Calculations on rhombohedral InGaMgSe4 (R3m, no. 160) with GGA-PBEsol (remark: without LO-TO splitting) yield an ω_max(Γ) of 319 cm-1.

With MACE-MPA-0 (machine-learned potential), we obtain for orthorhombic Mn4RuGe (Cmmm, no. 65) (remark: without LO-TO splitting) an ω_max(Γ) of 219 cm-1.